compound	space group	case	method	remark	specific surface energy [J/m^2]
Mn4Rh3Pt(11-20) surface	R-3m	-	r2SCAN	-	1.95
WMoRe4C4(10-15) surface	P-6m2	-	r2SCAN	-	3.89
FeRhIn6(100) surface	Pmn21	-	PBEsol	-	1.07
FeSi(20-1) surface	C2/m	-	r2SCAN	-	1.85
TiW4Si3(111) surface	I4/mcm	-	r2SCAN	-	2.51
Be19B2C9(0001) surface	P63mc	-	PBEsol	-	1.65
VMn4B3	I4/mcm	(310) surface	r2SCAN	-	2.75
TeO2F2(103) surface	I41md	-	r2SCAN	may be polar	0.87
YCo	I41/amd	(103) surface	r2SCAN	-	1.48
C15 CeNi2(111) surface	-	no spin	r2SCAN	perhaps lowered by a distortion	1.37
Mn6O6TeF6(10-11) surface	R-3	-	r2SCAN	-	0.65
YMn3B2	P6/mmm	(11-20) surface	r2SCAN	-	2.14
Sr2Th4H13(001) surface	Pmm2	-	r2SCAN	-	0.94
tavorite-type LiNi(SO4)F(110) surface	-	-	r²SCAN+U	-	0.46
BaAgCuSiSe4(101) surface	I-4	-	r²SCAN+rVV10	perhaps lowered by a distortion	0.57
Fe8Si(12-32) surface	R-3	-	r2SCAN	-	2.50